Computed values

vanadium nickel boride (VNiB) [Pnma] was studied in r2SCAN meta-GGA, where its calculated bandgap energy equals 0.00 eV.
Within r2SCAN+rVV10, Na2BH4Br [I4_1/a] is found to have an average volume per atom of 12.9 Å³ per atom.